Relaxed structures from a DFT study of HfCp(NMe2)3 adsorbed on hydroxylated β-Ga2O3(010), with 5.8 terminal OH and 5.8 bridging OH per nm²

They can include metastable forms and reference structures, such as a clean host or a free molecule. Learned potentials proposed many of the starting structures, and made any amorphous part.

A slab (C11Ga48H55HfN3O88), relaxed in r2SCAN+rVV10 with the first 64 atoms held:
206
Lattice="11.595 0 0 -2.9132 11.8541 0 0 0 36" pbc="T T F"
H 0.086 2.013 5
H 5.877 2.017 5.003
H 3.481 5.823 5.08
H 9.279 5.826 5.08
H 0.776 6.104 5.14
H 6.575 6.106 5.142
H 3.143 9.469 5.338
H 8.938 9.467 5.337
O 2.661 6.245 5.365
O 8.458 6.245 5.366
O -0.102 5.953 5.536
O 5.697 5.956 5.538
O 2.764 10.25 5.752
O 8.56 10.249 5.751
O -0.211 1.915 5.909
O 5.583 1.913 5.912
H -0.789 7.461 6.334
H 5.008 7.463 6.335
H 4.661 0.448 6.402
H 10.461 0.448 6.402
H -1.98 11.414 6.382
H 3.818 11.414 6.382
H 4.384 3.201 6.571
H 10.173 3.206 6.567
Ga 0.117 4.928 7.009
Ga 5.914 4.929 7.009
Ga 2.827 6.977 6.999
Ga 8.624 6.977 7
O 1.466 0.061 7.066
O 7.263 0.061 7.067
O -1.32 7.886 7.054
O 4.476 7.888 7.054
O 1.3 11.826 7.138
O 7.098 11.827 7.137
O 1.547 3.789 7.156
O 7.344 3.789 7.156
O 4.306 3.982 7.152
O 10.102 3.982 7.155
O 1.374 8.075 7.207
O 7.172 8.075 7.207
Ga 1.709 9.922 7.244
Ga 7.506 9.922 7.244
Ga 1.116 1.959 7.26
Ga 6.912 1.959 7.261
Ga 2.921 4.041 8.534
Ga 8.717 4.042 8.535
Ga 4.236 1.048 8.644
Ga 10.034 1.049 8.644
O 2.686 2.036 8.598
O 8.483 2.036 8.598
O 0.06 5.902 8.586
O 5.857 5.903 8.587
O 2.857 5.961 8.554
O 8.654 5.961 8.554
Ga -0.029 7.827 8.558
Ga 5.768 7.827 8.558
O 0.17 9.835 8.603
O 5.967 9.835 8.604
Ga -1.381 10.825 8.586
Ga 4.416 10.825 8.587
O 2.834 9.941 8.747
O 8.632 9.941 8.747
O 0.025 1.931 8.768
O 5.823 1.93 8.769
O 4.149 3.977 10.044
O -1.294 7.878 10.04
O 4.502 7.884 10.036
O 1.54 3.846 10.135
O 7.339 3.846 10.135
O 9.946 3.978 10.05
Ga -0.037 4.838 10.069
Ga 5.762 4.835 10.065
Ga 2.897 7.003 10.072
Ga 8.693 7.001 10.073
O 1.329 8.014 10.139
O 7.128 8.017 10.139
O 4.274 0.047 10.188
O 10.074 0.049 10.189
Ga 1.327 1.868 10.223
Ga 7.129 1.868 10.22
Ga 1.55 9.992 10.211
Ga 7.348 9.994 10.213
O -1.402 11.814 10.158
O 4.397 11.813 10.159
Ga 2.983 4.041 11.559
Ga 8.783 4.039 11.57
O 0.046 5.9 11.572
O 5.848 5.909 11.558
O 2.81 5.959 11.588
O 8.611 5.958 11.591
Ga -0.129 7.816 11.564
Ga 5.669 7.823 11.559
O 0.09 9.798 11.649
Ga 4.353 1.062 11.732
Ga 10.15 1.064 11.735
O 0.173 1.92 11.749
O 5.97 1.918 11.742
O 2.776 2.058 11.663
O 8.573 2.058 11.659
O 5.888 9.802 11.65
O 2.708 9.94 11.744
O 8.506 9.941 11.748
Ga -1.477 10.815 11.715
Ga 4.319 10.816 11.717
O 4.292 4.016 12.985
O 10.087 4.006 13.01
O -1.417 7.848 13.019
O 4.377 7.848 13.011
Ga 0.081 4.89 13.093
Ga 5.883 4.901 13.076
Ga 2.796 6.952 13.134
Ga 8.597 6.954 13.134
O 1.637 3.906 13.178
O 7.434 3.913 13.174
O 1.241 7.94 13.159
O 7.045 7.948 13.161
Ga 1.441 9.948 13.226
Ga 7.244 9.956 13.234
O 4.262 0.021 13.25
O 10.064 0.026 13.253
Ga 1.411 1.898 13.267
Ga 7.201 1.901 13.262
O -1.434 11.828 13.268
O 4.356 11.827 13.273
Ga 3.225 3.994 14.517
Ga 9.013 3.988 14.541
Ga -0.304 7.843 14.53
Ga 5.493 7.848 14.518
O 5.81 1.986 14.64
O 2.795 2.163 14.643
O 8.587 2.156 14.62
O 0.108 5.955 14.615
O 5.903 5.963 14.601
O 0.042 9.689 14.59
O 5.84 9.692 14.587
O 0.035 1.948 14.667
O 2.852 5.885 14.676
O 8.664 5.89 14.674
O 2.741 9.867 14.732
Ga 4.222 1.016 14.811
Ga 10.011 1.021 14.817
O 8.537 9.899 14.757
Ga -1.401 10.8 14.81
Ga 4.39 10.791 14.809
H 5.628 2.841 15.104
H -0.057 2.746 15.227
H -0.343 5.448 15.335
H 5.388 5.424 15.271
H 3.382 6.392 15.358
H 9.197 6.4 15.355
H 2.204 10.285 15.447
H 7.998 10.324 15.468
O 10.38 4.029 15.849
O 4.622 4.071 15.771
O -1.37 7.532 16.027
O 4.428 7.535 16.015
O 1.545 11.828 16.275
O 7.282 11.837 16.285
H -1.802 8.322 16.364
H 3.992 8.322 16.356
O -1.213 11.536 16.443
H 7.068 4.994 16.483
O 4.488 11.503 16.462
H 0.907 0.162 16.711
H 0.667 11.669 16.668
H 6.406 11.695 16.682
H 3.613 11.809 16.737
H 6.741 2.327 16.824
H 4.506 4.022 16.765
H 10.052 4.04 16.756
C 7.499 4.386 17.267
C 7.307 2.99 17.459
H 3.128 2.336 17.573
H 2.454 4.681 17.686
H 5.82 6.764 17.947
C 8.36 4.857 18.294
H 4.597 1.81 18.394
C 3.768 2.52 18.45
H 8.693 5.876 18.422
N 4.254 3.896 18.481
C 3.14 4.83 18.537
H 3.495 5.861 18.498
C 8.028 2.609 18.606
H 8.076 1.608 19.008
C 5.943 7.185 18.95
H 6.856 7.802 18.951
C 8.673 3.76 19.128
H 5.089 7.86 19.101
H 3.172 2.277 19.342
Hf 6.144 4.239 19.331
H 2.539 4.705 19.451
H 9.286 3.799 20.017
N 5.983 6.151 19.967
N 6.133 3.207 21.071
H 4.207 4.076 21.205
H 7.951 2.194 21.323
C 6.115 6.709 21.294
H 7.025 7.32 21.386
H 5.263 7.361 21.537
C 6.987 2.312 21.814
C 4.858 3.386 21.754
H 6.534 1.316 21.92
H 4.318 2.435 21.861
H 6.164 5.916 22.04
H 7.169 2.692 22.83
H 5 3.804 22.761

A slab (C11Ga48H55HfN3O88), relaxed in r2SCAN+rVV10 with the first 64 atoms held:
206
Lattice="11.595 0 0 -2.9132 11.8541 0 0 0 36" pbc="T T F"
H 0.086 2.013 5
H 5.877 2.017 5.003
H 3.481 5.823 5.08
H 9.279 5.826 5.08
H 0.776 6.104 5.14
H 6.575 6.106 5.142
H 3.143 9.469 5.338
H 8.938 9.467 5.337
O 2.661 6.245 5.365
O 8.458 6.245 5.366
O -0.102 5.953 5.536
O 5.697 5.956 5.538
O 2.764 10.25 5.752
O 8.56 10.249 5.751
O -0.211 1.915 5.909
O 5.583 1.913 5.912
H -0.789 7.461 6.334
H 5.008 7.463 6.335
H 4.661 0.448 6.402
H 10.461 0.448 6.402
H -1.98 11.414 6.382
H 3.818 11.414 6.382
H 4.384 3.201 6.571
H 10.173 3.206 6.567
Ga 0.117 4.928 7.009
Ga 5.914 4.929 7.009
Ga 2.827 6.977 6.999
Ga 8.624 6.977 7
O 1.466 0.061 7.066
O 7.263 0.061 7.067
O -1.32 7.886 7.054
O 4.476 7.888 7.054
O 1.3 11.826 7.138
O 7.098 11.827 7.137
O 1.547 3.789 7.156
O 7.344 3.789 7.156
O 4.306 3.982 7.152
O 10.102 3.982 7.155
O 1.374 8.075 7.207
O 7.172 8.075 7.207
Ga 1.709 9.922 7.244
Ga 7.506 9.922 7.244
Ga 1.116 1.959 7.26
Ga 6.912 1.959 7.261
Ga 2.921 4.041 8.534
Ga 8.717 4.042 8.535
Ga 4.236 1.048 8.644
Ga 10.034 1.049 8.644
O 2.686 2.036 8.598
O 8.483 2.036 8.598
O 0.06 5.902 8.586
O 5.857 5.903 8.587
O 2.857 5.961 8.554
O 8.654 5.961 8.554
Ga -0.029 7.827 8.558
Ga 5.768 7.827 8.558
O 0.17 9.835 8.603
O 5.967 9.835 8.604
Ga -1.381 10.825 8.586
Ga 4.416 10.825 8.587
O 2.834 9.941 8.747
O 8.632 9.941 8.747
O 0.025 1.931 8.768
O 5.823 1.93 8.769
O 4.151 3.975 10.043
O 9.947 3.98 10.049
O -1.294 7.881 10.039
O 4.503 7.884 10.034
O 1.539 3.844 10.133
O 7.339 3.847 10.136
Ga -0.035 4.839 10.07
Ga 5.761 4.837 10.069
Ga 2.897 7.006 10.067
Ga 8.694 7.002 10.072
O 1.33 8.018 10.141
O 7.128 8.017 10.138
O 4.275 0.048 10.189
O 10.072 0.049 10.189
Ga 1.327 1.867 10.221
Ga 7.127 1.868 10.222
Ga 1.55 9.994 10.214
Ga 7.348 9.994 10.213
O -1.402 11.812 10.158
O 4.396 11.813 10.16
Ga 2.985 4.037 11.557
Ga 8.782 4.042 11.566
O 0.047 5.906 11.57
O 5.849 5.907 11.565
O 2.807 5.954 11.576
O 8.612 5.96 11.591
Ga -0.131 7.822 11.565
Ga 5.671 7.822 11.557
Ga 4.355 1.06 11.735
Ga 10.147 1.061 11.736
O 0.172 1.914 11.745
O 5.971 1.918 11.745
O 2.777 2.055 11.66
O 8.572 2.061 11.662
O 0.089 9.801 11.652
O 5.887 9.802 11.65
O 8.505 9.938 11.748
Ga -1.479 10.814 11.715
Ga 4.32 10.817 11.72
O 2.705 9.948 11.753
O 4.296 4.018 12.986
O 10.091 4.006 12.999
O 4.368 7.846 12.994
O -1.419 7.85 13.021
Ga 0.083 4.892 13.087
Ga 5.881 4.911 13.093
Ga 2.789 6.945 13.119
Ga 8.593 6.957 13.134
O 1.633 3.902 13.162
O 7.432 3.918 13.184
O 1.245 7.949 13.165
O 7.038 7.943 13.16
Ga 7.242 9.948 13.235
Ga 1.442 9.956 13.237
O 4.263 0.028 13.26
O 10.061 0.02 13.254
Ga 1.409 1.896 13.262
Ga 7.204 1.904 13.265
O -1.435 11.825 13.269
O 4.358 11.83 13.275
Ga 3.216 3.998 14.509
Ga 9.025 3.983 14.53
Ga -0.302 7.846 14.53
Ga 5.459 7.849 14.519
O 5.82 1.983 14.649
O 2.787 2.17 14.637
O 8.593 2.156 14.624
O 0.104 5.957 14.608
O 5.894 5.977 14.628
O 0.042 9.692 14.595
O 5.831 9.685 14.587
O 0.032 1.951 14.655
O 2.831 5.875 14.652
O 8.671 5.888 14.673
Ga 4.217 1.032 14.817
Ga 10.015 1.014 14.819
O 2.736 9.905 14.771
O 8.536 9.887 14.755
Ga -1.406 10.799 14.812
Ga 4.401 10.809 14.819
H 5.671 2.824 15.137
H -0.059 2.75 15.213
H 5.379 5.434 15.295
H -0.336 5.451 15.335
H 3.357 6.416 15.328
H 9.217 6.399 15.344
H 8.001 10.314 15.468
H 2.201 10.357 15.471
O 10.392 4.03 15.841
O 4.597 4.071 15.782
O 4.255 7.595 15.933
O -1.363 7.522 16.029
H 3.673 8.359 16.02
O 4.446 0.018 16.299
H 7.268 4.715 16.309
O 7.314 11.832 16.284
H -1.803 8.306 16.374
O -1.226 11.535 16.445
O 4.558 11.532 16.459
H 0.877 0.128 16.721
H 6.641 0.082 16.739
H 10.057 3.974 16.743
H 0.652 11.705 16.682
H 6.439 11.695 16.69
H 4.428 4.139 16.759
H 7.506 6.983 16.924
H 6.427 8.38 17.081
H 6.218 2.407 17.217
C 7.499 4.229 17.249
H 2.327 4.921 17.494
C 7.013 7.639 17.642
C 6.908 3.045 17.747
H 3.02 2.603 17.78
H 3.355 6.228 18.085
H 8.921 5.669 18.199
H 7.791 8.2 18.186
C 8.345 4.757 18.264
C 2.98 5.232 18.326
N 4.082 4.294 18.51
N 6.159 6.897 18.546
H 4.621 8.345 18.564
C 3.572 2.939 18.673
H 4.383 2.227 18.84
C 7.366 2.852 19.068
Hf 5.968 4.956 19.109
H 2.345 5.296 19.221
C 5.283 7.818 19.263
C 8.258 3.905 19.387
H 2.881 2.868 19.524
H 7.09 2.037 19.723
H 5.866 8.574 19.809
H 4.664 7.288 19.992
H 8.763 4.044 20.331
N 5.762 5.1 21.132
H 4.4 3.513 21.316
H 7.154 6.661 21.313
C 5.023 4.157 21.941
C 6.601 5.958 21.941
H 5.688 3.51 22.536
H 7.334 5.384 22.53
H 4.357 4.672 22.65
H 6.004 6.546 22.653

A slab (C11Ga48H55HfN3O88), relaxed in r2SCAN+rVV10 with the first 64 atoms held:
206
Lattice="11.595 0 0 -2.9132 11.8541 0 0 0 36" pbc="T T F"
H 0.086 2.013 5
H 5.877 2.017 5.003
H 3.481 5.823 5.08
H 9.279 5.826 5.08
H 0.776 6.104 5.14
H 6.575 6.106 5.142
H 3.143 9.469 5.338
H 8.938 9.467 5.337
O 2.661 6.245 5.365
O 8.458 6.245 5.366
O -0.102 5.953 5.536
O 5.697 5.956 5.538
O 2.764 10.25 5.752
O 8.56 10.249 5.751
O -0.211 1.915 5.909
O 5.583 1.913 5.912
H -0.789 7.461 6.334
H 5.008 7.463 6.335
H 4.661 0.448 6.402
H 10.461 0.448 6.402
H -1.98 11.414 6.382
H 3.818 11.414 6.382
H 4.384 3.201 6.571
H 10.173 3.206 6.567
Ga 0.117 4.928 7.009
Ga 5.914 4.929 7.009
Ga 2.827 6.977 6.999
Ga 8.624 6.977 7
O 1.466 0.061 7.066
O 7.263 0.061 7.067
O -1.32 7.886 7.054
O 4.476 7.888 7.054
O 1.3 11.826 7.138
O 7.098 11.827 7.137
O 1.547 3.789 7.156
O 7.344 3.789 7.156
O 4.306 3.982 7.152
O 10.102 3.982 7.155
O 1.374 8.075 7.207
O 7.172 8.075 7.207
Ga 1.709 9.922 7.244
Ga 7.506 9.922 7.244
Ga 1.116 1.959 7.26
Ga 6.912 1.959 7.261
Ga 2.921 4.041 8.534
Ga 8.717 4.042 8.535
Ga 4.236 1.048 8.644
Ga 10.034 1.049 8.644
O 2.686 2.036 8.598
O 8.483 2.036 8.598
O 0.06 5.902 8.586
O 5.857 5.903 8.587
O 2.857 5.961 8.554
O 8.654 5.961 8.554
Ga -0.029 7.827 8.558
Ga 5.768 7.827 8.558
O 0.17 9.835 8.603
O 5.967 9.835 8.604
Ga -1.381 10.825 8.586
Ga 4.416 10.825 8.587
O 2.834 9.941 8.747
O 8.632 9.941 8.747
O 0.025 1.931 8.768
O 5.823 1.93 8.769
O 9.946 3.98 10.046
O -1.293 7.886 10.037
O 4.508 7.875 10.043
O 1.542 3.847 10.137
O 7.338 3.851 10.132
O 4.152 3.981 10.052
Ga -0.035 4.837 10.068
Ga 5.761 4.848 10.082
Ga 2.897 7.002 10.069
Ga 8.698 7.004 10.072
O 1.33 8.016 10.136
O 7.128 8.011 10.143
O 4.277 0.049 10.186
O 10.072 0.046 10.188
Ga 1.329 1.871 10.223
Ga 7.126 1.872 10.215
Ga 1.547 9.992 10.208
Ga 7.348 9.99 10.216
O -1.404 11.815 10.157
O 4.395 11.816 10.154
Ga 2.991 4.042 11.573
Ga 8.778 4.052 11.559
O 0.049 5.906 11.564
O 5.843 5.892 11.599
O 2.816 5.961 11.587
O 8.614 5.968 11.593
Ga -0.13 7.822 11.563
Ga 5.675 7.809 11.57
O 0.088 9.81 11.643
O 5.895 9.793 11.649
Ga 4.35 1.068 11.725
Ga 10.154 1.062 11.731
O 0.175 1.917 11.749
O 5.964 1.934 11.744
O 2.775 2.059 11.656
O 8.574 2.058 11.652
O 2.707 9.941 11.739
Ga -1.483 10.818 11.715
Ga 4.325 10.801 11.699
O 8.504 9.939 11.753
O 4.279 3.991 13.024
O 10.09 4.005 12.986
O -1.422 7.858 13.015
O 4.387 7.867 13.015
Ga 0.081 4.895 13.083
Ga 5.866 4.872 13.128
Ga 2.799 6.986 13.113
Ga 8.598 6.955 13.144
O 1.236 7.962 13.139
Ga 7.226 1.901 13.224
O 1.628 3.899 13.182
O 7.443 3.915 13.161
O 7.039 7.938 13.189
Ga 1.436 9.964 13.218
Ga 7.241 9.953 13.242
O 4.378 11.825 13.239
O 4.284 0.041 13.251
O 10.068 0.028 13.252
Ga 1.418 1.897 13.269
O -1.429 11.829 13.268
Ga 3.173 4.016 14.545
Ga 9.023 3.996 14.515
Ga 5.487 7.84 14.542
Ga -0.296 7.853 14.52
O 2.82 2.158 14.626
O 8.585 2.159 14.625
O 2.816 5.927 14.628
O 0.098 5.966 14.591
O 0.05 9.702 14.585
O 5.839 9.7 14.599
O 0.045 1.953 14.675
O 5.884 2.005 14.698
O 5.848 5.924 14.66
O 8.639 5.885 14.685
O 2.739 9.885 14.735
Ga 4.256 1.045 14.807
Ga 10.025 1.024 14.81
O 8.543 9.909 14.758
Ga -1.393 10.809 14.815
Ga 4.387 10.799 14.779
H -0.099 2.784 15.187
H -0.361 5.441 15.3
H 5.293 5.459 15.347
H 3.313 6.408 15.345
H 9.172 6.387 15.37
H 2.197 10.306 15.442
H 6.428 1.821 15.483
H 8.006 10.315 15.479
O 10.395 4.035 15.789
O 4.198 4.331 16.049
O -1.35 7.54 16.013
O 4.396 7.575 16.015
O 4.474 0.027 16.29
O 10.179 0.008 16.298
H 3.953 8.37 16.326
O 4.448 11.706 16.343
H 6.964 4.277 16.435
H -1.78 8.324 16.366
O -1.196 11.536 16.449
H 4.573 3.566 16.494
H 0.948 0.199 16.714
H 0.677 11.731 16.676
H 6.383 11.688 16.664
H 3.568 11.764 16.745
H 10.216 4.098 16.761
H 7.724 7.891 16.903
H 6.673 6.49 17.125
H 8.502 2.193 17.196
C 6.99 3.813 17.413
H 0.629 5.037 17.65
C 7.239 7.249 17.658
H 0.174 2.694 17.784
C 7.802 2.728 17.818
H 6.522 7.886 18.196
H -0.519 6.218 18.279
C 6.204 4.216 18.526
H 5.483 5.02 18.528
C -0.069 5.243 18.475
H 9.552 8.309 18.521
N 10.503 4.203 18.565
N 8.209 6.663 18.558
H 10.383 2.098 18.71
C -0.467 2.893 18.657
C 7.532 2.469 19.18
Hf 8.591 4.747 19.16
C 8.955 7.719 19.231
H 0.527 5.302 19.397
H 0.176 2.817 19.546
C 6.541 3.384 19.616
H 8.274 8.416 19.743
H 7.999 1.705 19.785
H 9.637 7.308 19.977
H 6.125 3.44 20.611
N 8.909 5.03 21.151
H 7.183 6.219 21.308
H -0.943 3.884 21.355
C 7.936 5.747 21.948
C 9.92 4.407 21.974
H 8.411 6.543 22.539
H -1.133 5.154 22.575
H 9.49 3.679 22.68
H 7.41 5.085 22.655

A slab (C11Ga48H55HfN3O88), relaxed in r2SCAN+rVV10 with the first 64 atoms held:
206
Lattice="11.595 0 0 -2.9132 11.8541 0 0 0 36" pbc="T T F"
H 0.086 2.013 5
H 5.877 2.017 5.003
H 3.481 5.823 5.08
H 9.279 5.826 5.08
H 0.776 6.104 5.14
H 6.575 6.106 5.142
H 3.143 9.469 5.338
H 8.938 9.467 5.337
O 2.661 6.245 5.365
O 8.458 6.245 5.366
O -0.102 5.953 5.536
O 5.697 5.956 5.538
O 2.764 10.25 5.752
O 8.56 10.249 5.751
O -0.211 1.915 5.909
O 5.583 1.913 5.912
H -0.789 7.461 6.334
H 5.008 7.463 6.335
H 4.661 0.448 6.402
H 10.461 0.448 6.402
H -1.98 11.414 6.382
H 3.818 11.414 6.382
H 4.384 3.201 6.571
H 10.173 3.206 6.567
Ga 0.117 4.928 7.009
Ga 5.914 4.929 7.009
Ga 2.827 6.977 6.999
Ga 8.624 6.977 7
O 1.466 0.061 7.066
O 7.263 0.061 7.067
O -1.32 7.886 7.054
O 4.476 7.888 7.054
O 1.3 11.826 7.138
O 7.098 11.827 7.137
O 1.547 3.789 7.156
O 7.344 3.789 7.156
O 4.306 3.982 7.152
O 10.102 3.982 7.155
O 1.374 8.075 7.207
O 7.172 8.075 7.207
Ga 1.709 9.922 7.244
Ga 7.506 9.922 7.244
Ga 1.116 1.959 7.26
Ga 6.912 1.959 7.261
Ga 2.921 4.041 8.534
Ga 8.717 4.042 8.535
Ga 4.236 1.048 8.644
Ga 10.034 1.049 8.644
O 2.686 2.036 8.598
O 8.483 2.036 8.598
O 0.06 5.902 8.586
O 5.857 5.903 8.587
O 2.857 5.961 8.554
O 8.654 5.961 8.554
Ga -0.029 7.827 8.558
Ga 5.768 7.827 8.558
O 0.17 9.835 8.603
O 5.967 9.835 8.604
Ga -1.381 10.825 8.586
Ga 4.416 10.825 8.587
O 2.834 9.941 8.747
O 8.632 9.941 8.747
O 0.025 1.931 8.768
O 5.823 1.93 8.769
O 4.151 3.976 10.042
O -1.294 7.879 10.04
O 4.504 7.885 10.035
O 1.54 3.845 10.132
O 7.338 3.847 10.136
O 9.947 3.98 10.05
Ga -0.035 4.839 10.07
Ga 5.761 4.838 10.07
Ga 2.898 7.007 10.067
Ga 8.694 7.002 10.073
O 1.33 8.016 10.14
O 7.128 8.017 10.139
O 4.276 0.047 10.188
O 10.072 0.05 10.19
Ga 1.327 1.867 10.22
Ga 7.127 1.869 10.224
Ga 1.55 9.993 10.214
Ga 7.347 9.995 10.213
O -1.402 11.812 10.157
O 4.395 11.814 10.159
Ga 2.984 4.039 11.555
Ga 8.781 4.041 11.566
O 0.047 5.902 11.573
O 5.848 5.907 11.568
O 2.81 5.957 11.578
O 8.612 5.96 11.592
Ga -0.128 7.82 11.565
Ga 5.672 7.822 11.558
O 0.091 9.799 11.649
O 5.888 9.804 11.65
Ga 4.353 1.062 11.733
Ga 10.147 1.064 11.736
O 0.171 1.92 11.745
O 5.97 1.918 11.748
O 2.775 2.055 11.656
O 8.572 2.062 11.664
O 8.504 9.941 11.748
Ga -1.478 10.812 11.714
Ga 4.319 10.817 11.718
O 2.707 9.942 11.75
O 4.294 4.01 12.98
O 10.084 4.008 13.01
O -1.415 7.848 13.021
O 4.375 7.849 13.001
Ga 0.081 4.887 13.09
Ga 5.875 4.906 13.094
Ga 2.796 6.951 13.12
Ga 8.595 6.961 13.133
O 1.636 3.904 13.164
O 7.429 3.915 13.181
O 1.245 7.945 13.164
O 7.039 7.945 13.158
Ga 1.446 9.955 13.237
Ga 7.24 9.956 13.234
O 4.267 0.026 13.253
O 10.062 0.031 13.258
Ga 1.412 1.895 13.257
Ga 7.198 1.902 13.271
O -1.437 11.826 13.266
O 4.36 11.83 13.273
Ga 3.219 3.993 14.505
Ga 8.999 3.996 14.526
Ga -0.296 7.845 14.529
Ga 5.48 7.846 14.517
O 0.025 1.969 14.649
O 2.786 2.159 14.628
O 8.58 2.164 14.638
O 0.104 5.947 14.614
O 5.896 5.966 14.624
O 0.042 9.692 14.587
O 5.838 9.688 14.588
O 5.821 1.969 14.665
O 2.843 5.884 14.653
O 8.66 5.896 14.673
O 8.537 9.887 14.746
Ga 4.215 1.022 14.817
Ga 10.01 1.028 14.822
O 2.741 9.896 14.766
Ga -1.406 10.797 14.808
Ga 4.4 10.804 14.816
H -0.027 2.745 15.236
H 5.692 2.787 15.195
H 5.412 5.434 15.318
H -0.356 5.459 15.339
H 3.385 6.403 15.324
H 9.193 6.397 15.357
H 8.004 10.309 15.462
H 2.205 10.354 15.464
O 4.573 4.056 15.795
O 10.322 4.05 15.881
O -1.336 7.523 16.037
O 4.332 7.58 15.968
H 3.778 8.356 16.112
O 1.522 11.819 16.269
O 7.323 11.85 16.288
H -1.739 8.308 16.418
O -1.239 11.528 16.444
O 4.572 11.534 16.451
H 7.11 4.354 16.59
H 0.854 0.097 16.727
H 6.671 0.118 16.729
H 4.26 4.107 16.737
H 0.646 11.654 16.663
H 6.446 11.696 16.683
H 9.998 4.05 16.786
H 7.332 6.838 16.79
H 1.874 3.784 16.88
H 2.046 5.456 17.441
H 3.288 2.097 17.576
C 7.014 4.307 17.689
C 2.1 4.416 17.759
H 6.37 3.451 17.915
C 7.35 6.65 17.874
H 8.011 4.081 18.104
H 8.398 6.438 18.139
N 6.488 5.545 18.233
H 2.543 7.426 18.182
N 3.403 4.083 18.315
H 5.003 8.42 18.34
H 7.055 7.565 18.384
C 3.459 2.633 18.519
H 1.286 4.227 18.475
H 4.428 2.328 18.914
C 3.192 7.358 19.04
C 4.492 7.895 19.131
H 2.684 2.298 19.223
Hf 4.758 5.353 19.308
C 2.89 6.72 20.269
C 5.003 7.587 20.414
H 7.501 4.253 20.482
H 1.968 6.209 20.508
N 5.431 4.06 20.72
H 5.984 7.844 20.787
C 6.782 3.776 21.148
C 4.009 6.867 21.123
H 6.98 2.694 21.153
H 3.436 3.711 21.299
H 4.538 2.374 21.633
C 4.456 3.47 21.616
H 4.098 6.485 22.128
H 6.97 4.142 22.17
H 4.579 3.827 22.65
